First-principles data

The etch step (*Ge)GeH3 → *GeH + GeH2(g) (GeH2 leaving) on (111) surface of germanium with every outermost atom terminated by a single hydrogen atom (1.25 nm² supercell) was studied in HSE06-D3(BJ)//r2SCAN+rVV10 with a CCSD(T) cluster correction (remark: r2SCAN+rVV10 missed its lab check on desorption), where its ΔE_rxn (to separated products) equals 2.34 eV.
Within RPBE//rev-vdW-DF2, the reaction Ru(Me-amd)2(CO)2(g) + 4 NH3(g) → Ru(s) + 8 HCN(g) + 2 CO(g) + 11 H2(g) (Me-amd: N,N'-dimethylacetamidinate) (remark: this method missed its lab check, putting depositions too far uphill) is found to have a Gibbs free energy of reaction at 300 °C and 1 bar partial pressure of each gas of 0.29 eV.